DFT-r2SCAN gives RbSnInCl₆ (space group P312, #149) a ΔH_f of -1.5 eV atom⁻¹.